the transition state of the gas-phase insertion TaH3Cp2 + SiH2 → TaH2(SiH3)Cp2 (singlet path) was studied in ωB97X-D3(BJ), where its magnitude of the imaginary vibrational frequency equals 206 cm^-1 and its Hirshfeld group charge Q of the atoms originating from the first reactant equals 0.35 e.
the transition state of the gas-phase ligand exchange Co(acac)2 + BCl3 → Co(acac)Cl + BCl2OC(CH3)(CHC(CH3)(O)) (quartet path, step 2 of 2; acac: acetylacetonate) was studied in ωB97X-D3(BJ), where its magnitude of the imaginary vibrational frequency equals 45 cm^-1, its Hirshfeld group charge Q of the atoms originating from the first reactant equals 0.27 e and its sum of atomic spin populations over the first reactant equals 2.91.
the activated complex in the gas-phase protolytic reaction between Hf(CH3O)3I and HI that yields Hf(CH3O)2I2 and CH3OH (on the singlet surface) was studied in ωB97X-D3(BJ), where its magnitude of the imaginary vibrational frequency equals 156 cm^-1 and its Hirshfeld group charge Q of the atoms originating from the first reactant equals -0.03 e.
Within ωB97X-D3(BJ), the transition state of the gas-phase protolysis Ti(N(CH3)2)3Cp + HI → Ti(N(CH3)2)2CpI + HN(CH3)2 (step 2 of the 2-step singlet mechanism) is found to have a magnitude of the imaginary vibrational frequency of 59 cm^-1 and a Hirshfeld group charge Q of the atoms originating from the first reactant of 0.18 e.
the transition state of the gas-phase protolysis MoO2F2 + (CH3)2NNH2 → MoO2(CH3N(CH3)NH)F + HF (singlet path) was studied in ωB97X-D3(BJ), where its magnitude of the imaginary vibrational frequency equals 620 cm^-1 and its Hirshfeld group charge Q of the atoms originating from the first reactant equals -0.26 e.
the transition state for protolytic elimination of HBr from TaBr5 + (CH3)3CNH2 to form Ta((CH3)3CNH)Br4 in the gas phase (on the singlet surface) was studied in ωB97X-D3(BJ), where its magnitude of the imaginary vibrational frequency equals 369 cm^-1 and its Hirshfeld group charge Q of the atoms originating from the first reactant equals -0.04 e.
Within ωB97X-D3(BJ), the activated complex in the gas-phase protolytic reaction between Nb(CH3O)F4 and CH3OH that yields Nb(CH3O)2F3 and HF (on the singlet surface) is found to have a magnitude of the imaginary vibrational frequency of 332 cm^-1 and a Hirshfeld group charge Q of the atoms originating from the first reactant of -0.03 e.
the first-order saddle point along the gas-phase oxidative-addition pathway from Pt(CH3)2(CO)2 + CH4 to PtH(CH3)3(CO)2 (on the singlet surface) was studied in ωB97X-D3(BJ), where its magnitude of the imaginary vibrational frequency equals 993 cm^-1 and its Hirshfeld group charge Q of the atoms originating from the first reactant equals 0.03 e.
the activated complex in the gas-phase protolytic reaction between GeH2F2 and HF that yields GeHF3 and H2 (on the singlet surface) was studied in ωB97X-D3(BJ), where its magnitude of the imaginary vibrational frequency equals 1149 cm^-1, its r_Ge–H (extra reactant–reactant bond) equals 1.86 Å, its Mayer bond index of the additional Ge–H bond joining the two reactants equals 0.19 and its Hirshfeld group charge Q of the atoms originating from the first reactant equals 0.10 e.
Within ωB97X-D3(BJ), the transition state of the gas-phase ligand exchange Ti(CH3)2Cp2 + SiH3N(CH3)2 → Ti(N(CH3)2)(CH3)Cp2 + SiH3CH3 (on the singlet surface) is found to have a magnitude of the imaginary vibrational frequency of 213 cm^-1 and a Hirshfeld group charge Q of the atoms originating from the first reactant of 0.08 e.
Within ωB97X-D3(BJ), the transition state of the gas-phase protolysis BClI2 + HI → BI3 + HCl (singlet path) is found to have a magnitude of the imaginary vibrational frequency of 964 cm^-1 and a Hirshfeld group charge Q of the atoms originating from the first reactant of -0.17 e.
the second saddle point along the reaction path for W–O bond rupture by H2SO4 in water-solvated WO2(OH)-OWO2OH (cluster model for WO3) (3 further explicit waters, etchant at 1 mol/L, its parts already together, a path on which the metal first binds the new group; at this point: W-O forms) was studied in B3LYP-D4/C-PCM, where its magnitude of the imaginary vibrational frequency equals 52 cm^-1 and its bond angle between the attacking and departing groups equals 77 °.
Within ωB97X-D3(BJ), the transition state of the gas-phase insertion Si(CH3)4 + SiCl2 → CH3Si(CH3)2SiCl2CH3 (singlet path) is found to have a magnitude of the imaginary vibrational frequency of 366 cm^-1 and a Hirshfeld group charge Q of the atoms originating from the first reactant of 0.16 e.
the first-order saddle point on the gas-phase ligand-exchange pathway from MoH(O)2Br + AlH3 to MoH2(O)2 + AlH2Br (step 1 of the 2-step singlet mechanism) was studied in ωB97X-D3(BJ), where its magnitude of the imaginary vibrational frequency equals 246 cm^-1, its r_Mo–Al (extra reactant–reactant bond) equals 2.75 Å, its Mayer bond index of the additional Mo–Al bond joining the two reactants equals 0.24, its r_O–Al (extra reactant–reactant bond) equals 1.87 Å, its Mayer bond index of the additional O–Al bond joining the two reactants equals 0.70 and its Hirshfeld group charge Q of the atoms originating from the first reactant equals -0.07 e.
Within ωB97X-D3(BJ), the transition state of the gas-phase protolysis RhF6 + CH3OH → Rh(CH3O)F5 + HF (quartet path) (remark: a structure keeps a stray imaginary mode) is found to have a magnitude of the imaginary vibrational frequency of 108 cm^-1, a Hirshfeld group charge Q of the atoms originating from the first reactant of -0.24 e and a sum of atomic spin populations over the first reactant of 2.00.
Within ωB97X-D3(BJ), the transition state of the gas-phase protolysis SiH3N(CH3)2 + PH3 → CH3N(CH3)SiH2PH2 + H2 (singlet path) is found to have a magnitude of the imaginary vibrational frequency of 1188 cm^-1, a r_Si–H (extra reactant–reactant bond) of 1.76 Å, a Mayer bond index of the additional Si–H bond joining the two reactants of 0.17 and a Hirshfeld group charge Q of the atoms originating from the first reactant of 0.00 e.
Within ωB97X-D3(BJ), the transition state of the gas-phase ligand exchange ZrF4 + SiH2I2 → ZrF3I + SiH2FI (singlet path) is found to have a magnitude of the imaginary vibrational frequency of 138 cm^-1 and a Hirshfeld group charge Q of the atoms originating from the first reactant of -0.08 e.
Within ωB97X-D3(BJ), the transition state of the gas-phase protolysis TaCp(CO)4 + HBr → TaBr(CO)4 + CpH (on the singlet surface) is found to have a magnitude of the imaginary vibrational frequency of 119 cm^-1, a r_Ta–H (extra reactant–reactant bond) of 2.21 Å, a Mayer bond index of the additional Ta–H bond joining the two reactants of 0.14 and a Hirshfeld group charge Q of the atoms originating from the first reactant of 0.47 e.
Within ωB97X-D3(BJ), the transition state of the gas-phase protolysis NbCl5 + CH3CH2OH → Nb(CH3CH2O)Cl4 + HCl (singlet path) is found to have a magnitude of the imaginary vibrational frequency of 793 cm^-1 and a Hirshfeld group charge Q of the atoms originating from the first reactant of -0.04 e.
the transition state of the gas-phase abstraction Co(acac)2 + O → Co(CH3C(O)CHC(CH2)O)(acac) + OH (quartet path; acac: acetylacetonate) was studied in ωB97X-D3(BJ), where its magnitude of the imaginary vibrational frequency equals 2185 cm^-1, its r_Co–O (extra reactant–reactant bond) equals 1.75 Å, its Mayer bond index of the additional Co–O bond joining the two reactants equals 1.11, its Hirshfeld group charge Q of the atoms originating from the first reactant equals 0.26 e and its sum of atomic spin populations over the first reactant equals 2.32.
the first-order saddle point on the gas-phase ligand-exchange pathway from ReF6 + TiCl4 to ReClF5 + TiCl3F (S = 1/2 pathway, step 1/2) was studied in ωB97X-D3(BJ), where its magnitude of the imaginary vibrational frequency equals 110 cm^-1, its Hirshfeld group charge Q of the atoms originating from the first reactant equals 0.00 e and its sum of atomic spin populations over the first reactant equals 1.00.
the activated complex of the insertion SiH(CH3)3(g) + GeH2(g) → CH3GeH2SiH(CH3)CH3(g) (on the singlet surface) was studied in ωB97X-D3(BJ), where its magnitude of the imaginary vibrational frequency equals 359 cm^-1 and its Hirshfeld group charge Q of the atoms originating from the first reactant equals 0.06 e.
the activated complex in the gas-phase protolytic reaction between AlH(CH3)(NH2) and NH3 that yields AlH(NH2)2 and CH4 (on the singlet surface) was studied in ωB97X-D3(BJ), where its magnitude of the imaginary vibrational frequency equals 1509 cm^-1, its r_Al–H (extra reactant–reactant bond) equals 1.81 Å, its Mayer bond index of the additional Al–H bond joining the two reactants equals 0.17 and its Hirshfeld group charge Q of the atoms originating from the first reactant equals -0.04 e.
Within ωB97X-D3(BJ), the transition state of the gas-phase ligand exchange Rh(MeCp)(chd) + AlCl3 → Rh(chd)Cl + Al(MeCp)Cl2 (singlet path, step 1 of 2; chd: 1,3-cyclohexadiene) is found to have a magnitude of the imaginary vibrational frequency of 69 cm^-1 and a Hirshfeld group charge Q of the atoms originating from the first reactant of 0.37 e.